DFT results

crystal  space group  system  functional  remark  result
Cr₄AuGaC₂  P6̄m2, #187  (112̄0) surface plane, t_film = 5.7 Å  DFT (PBEsol)  -  WF 4.41 eV
Sc₃Te₄  C2/m, #12  (110) surface plane, t_film = 11.6 Å  HSE06 hybrid DFT  doubtful: it includes the strain energy of another functional's geometry  surface energy 0.56 J m⁻²
Sc4Zr5  I4/mmm  Hf substituting for Zr (next to 4 Sc and 8 Zr), 1 in 15  HSE06 hybrid DFT  -  density of states within about 0.4 eV of the Fermi energy 1.002 states/eV per atom
Pd3Cu  P63/mmc  (0001) surface, 8.9 Å film  DFT (PBEsol)  -  WF 5.22 eV
La2Pd6Al  P-3m1  -  r2SCAN meta-GGA  -  a-axis lattice constant 5.781 Å; c-axis length 5.913 Å; density 9.152 g/cm³; avg. NN distance rNN 2.594 Å; average nearest-neighbor distance for palladium atoms 2.489 Å
CaAu₂GaAl  I4̄m2, #119  (100) surface plane, t_film = 6.2 Å  r²SCAN+SOC  -  WF 3.79 eV
FeCoPt  Imm2, #44  (100) surface plane, t_film = 5.3 Å  r2SCAN meta-GGA  -  net magnetic moment μ 1.82 μB/atom
HfZrO₃  C2/m, #12  -  MACE-MPA-0 (machine-learned potential)  -  θD from the mean sound velocity 361.4 K
Ca4SbTe2Br  Cccm  -  DFT (PBEsol)  -  heat of formation -1.55 eV per atom
211 MAX phase Nb₂AlC  -  La substituting for Nb, 1 out of 16  r2SCAN meta-GGA  -  a-axis lattice constant 3.143 Å; c-axis length 14.13 Å; average bond length at the dopant site (3 nearest neighbors) 2.512 Å; ΔV_atom/V_atom 3.806 %
Ta₂MoN₃  Pmc2₁, #26  (110) surface plane, t_film = 8.2 Å  optPBE-vdW  -  WF 4.09 eV
CoIr₂Ni₃GeSi₅  Pmm2, #25  -  MACE-MPA-0 (machine-learned potential)  -  isotropic shear modulus μ (Hill approximation) 63.19 GPa; E_VRH 168.8 GPa; maximum zone-centre vibrational frequency of the computational cell 341.8 cm⁻¹; ν_VRH 0.335; longitudinal wave velocity of the polycrystalline aggregate 5.269 km/s; transverse sound velocity vt of the polycrystalline aggregate 2.623 km/s